Formula  Symmetry  Case  Method  Remark  Result
bare Al(111)  -  band of the antisymmetric Si-C stretch of CH3 bonded to Si (mixed with the rock of CH3 bonded to Si; 2 modes per cell) at the reacting site after the step SiMe3(NMe2) → SiMe3* + NMe2*, 1.1 nm² cell  PBEsol  not checked against measurements; the product may have lower forms  absolute IR intensity A per cell (E-field perpendicular to the surface) 0.0 km/mol
H2O_ads + I_ads → HI_ads + OH_ads on the Al-terminated D023-ZrAl3(110) surface  -  -  harmonic transition-state theory on optB88-vdW//rev-vdW-DF2  the same calculation in rev-vdW-DF2 missed its lab check on barriers  log10 of the site-normalized forward rate constant in s⁻¹ at unit coverages, 200 °C 5.8; log10 of the site-normalized forward rate constant in s⁻¹ at unit coverages, 300 °C 6.8; log10 of the site-normalized forward rate constant in s⁻¹ at unit coverages, 400 °C 7.6; log10 of the reverse rate coefficient in s⁻¹ per surface site at 300 °C, for unit coverages of the reacting species 10.0
amorphous InGaO_x (In/Ga = 3/1)  -  O atom (bonded to 3 In and 1 Ga at 1.89 to 2.41 Å), defect-free quenched configuration #8  LAK on r2SCAN geometries  such values missed their lab check; a learned potential made the glass  ¹⁷O quadrupole coupling constant (C_Q) -2.24 MHz
amorphous In-Ga oxide (In:Ga = 1:1)  -  In atom (bonded to 6 O at 2.04 to 2.39 Å), defect-free, quenched sample 7  LAK on r2SCAN geometries  such values missed their lab check, which had only other elements; a learned potential made the glass  ¹¹⁵In NQCC (C_Q) 259 MHz
GeSe2 glass  -  one NH3 molecule, at rest in the deepest energy well of a single cell, centered 2.79 Å from the closest atom of the undisturbed matrix, with a closest contact of 1.99 Å between N and Ge  r2SCAN+rVV10  a learned potential made the glass; bonds of the glass change  QTAIM charge of the molecule 0.11 e; r_max (longest bond in the molecule) 1.033 Å; maximum displacement d_max of any glass atom 1.16 Å; strain energy stored in the glass 0.85 eV
wz-GaN:Be,Hf with 16.7% Be and 16.7% Hf as percentages of all cation sites  -  stress-free, one Ga32Be8Hf8N48 SQS, homogeneous ferroelectric reversal along the path through the layered-hexagonal nonpolar reference  r2SCAN+rVV10  not checked against measurements  transition-state energy for polarization switching, relative to the initial polar state 295.5 meV per formula unit; E_reversed − E_initial (dopants fixed in place) -0.9 meV per formula unit; c-axis spontaneous polarization, half the polarization change on switching 125.0 μC cm⁻²
bare ZrN(100) following fluorine adsorption, 1.2 × 10¹⁴ cm⁻² F added  -  removal of one surface atom as ZrF(g), cell area 0.84 nm²  r2SCAN+rVV10  not checked against measurements; an upper bound  ΔE_removal at the most favorable site found, with any ligands drawn from the surface 8.49 eV
hydroxylated (0001) slab of wurtzite ZnO (bridging OH: 5.6 nm⁻²)  -  surface Zn atom (bonded to 4 O; 1.2 Å below the adsorbate-free surface's top heavy atom; one of 3 alike) beside reacted SiHCl3 (split into Cl2HSi (on O) and Cl (on Zn)), surface coverage 0.92 nm⁻²  r2SCAN ΔSCF on r2SCAN+rVV10 geometries  its lab check passed, but had no case like this; the slab has an unscreened polarization field; the slab's own field lowers the top's lines by roughly 0.2 eV against the substrate's; other products may be lower  ΔEB(Zn 2p3/2) relative to the substrate line 0.55 eV; initial-state term of ΔEB(Zn 2p3/2) relative to the substrate line 0.33 eV
low-density amorphous structure of InGaZnO4 at 4.75 grams per cubic centimetre  -  O vacancy (charge +1; the missing O was bonded to 2 In and 1 Ga; nearest metals Ga at 1.8 Å, In at 2.3 Å, In at 2.6 Å, Zn at 2.7 Å and Ga at 3.1 Å)  HSE06  not checked against measurements; a learned potential made the glass  Eq − ½(E_(q−1) + E_(q+1)) (> 0: charge state q never stable) 0.81 eV
anatase TiO2  I41/amd  Al on Ti's site, net spin 1 μB at charge 0 and 0 μB at charge -1  HSE06 + one-dimensional multiphonon theory  the same atoms are lower as another defect; the host also self-traps holes; from an extrapolated curve; near or past the s-wave limit, so it only shows fast capture; such values missed their lab check badly, and real capture can be far faster  direct multiphonon hole capture cross-section at 300 K, charge state -1 2.6e-14 cm²; direct multiphonon hole capture cross-section at 150 K, charge state -1 4.6e-14 cm²; direct multiphonon hole capture cross-section at 450 K, charge state -1 2e-14 cm²; hole capture coefficient Cp at 300 K by direct multiphonon capture, initial charge state -1 2.5e-07 cm³/s; thermal activation energy of σp near 300 K, hole capture by the defect in charge state -1 -0.02 eV
amorphous InZnO_x (In/Zn = 1/2)  -  Zn atom (neighbours O at 1.95, 1.96, 1.98 and 1.99 Å; nearest metal Zn at 2.81 Å; 2.31 Å from the defect) at interstitial H (charge +1; as a hydroxyl; nearest metals Zn at 2.3 Å, Zn at 2.4 Å, Zn at 2.6 Å, Zn at 2.6 Å and Zn at 2.6 Å)  HSE06 ΔSCF on r2SCAN geometries  not checked against measurements; a learned potential made the glass; without the cell's charged background, about 0.2 eV higher per unit of positive charge  XPS chemical shift ΔEb of the Zn 2p level relative to its mean in the defect-free film 0.57 eV
the reaction CH3CCHCCH2* → CH2CCHCCH2* + H* on Al/Cu-terminated η2-CuAl(001) (axes b < c < a)  -  -  harmonic transition-state theory on rev-vdW-DF2  this method missed its lab check on barriers  log10 of the forward rate constant in s⁻¹ at 200 °C 1.4; log10 of the forward rate constant in s⁻¹ at 300 °C 3.3; log10 of the forward rate constant in s⁻¹ at 400 °C 4.6; log10 of the reverse rate coefficient in s⁻¹ per surface site at 300 °C, for unit coverages of the reacting species 5.9
triclinic ordered GeSe0.25S0.75  P-1  La-on-Ge substitution, ordered alloy, Wyckoff site 2i with 3 S neighbors at an average distance of 2.44 Å, chemical potentials of the pure elements  rev-vdW-DF2 with HSE06 band edges  not converged with the cell's size; not checked against measurements  ΔHf (EF = E_VBM + Eg/2) -3.76 eV; favoured charge state with the Fermi energy at the middle of the band gap 1 e
single Zn adatom at a type-A step edge (square microfacet) of Ru(0001)  -  -  PBEsol  -  relative energy of the lower-edge step site (terrace = 0) -0.885 eV
free-standing ZrO2 slab (parent phase: polar orthorhombic Pca21, orientation: (011), cation layers: 8)  -  polar along c, each face carrying 3 HCl per 38 Å² surface cell  one-shot HSE06 on r2SCAN+rVV10 orbitals and geometries  not checked against measurements; the bare film is only metastable; it may have no barrier to the lower form; sensitive to the arrangement of H; only metastable  change in ionization potential relative to the bare film (from the bulk VBM, averaged over both surfaces) 2.10 eV
amorphous In-Ga oxide (In:Ga = 1:5)  -  O atom (bonded to 1 In and 2 Ga; 2.77 Å from the defect) at an O vacancy holding one H (charge -1; as H on metal; the missing O was bonded to 3 Ga; nearest metals Ga at 1.9 Å, Ga at 2.1 Å, Ga at 2.2 Å, Ga at 3.2 Å and Ga at 3.3 Å)  LAK on r2SCAN geometries  such values missed their lab check; a learned potential made the glass; metals trap two of the electrons, and in HSE06 such forms are almost never as stable as charge +1; the sign means little, as η is near 1  ¹⁷O quadrupole coupling constant (C_Q) -4.53 MHz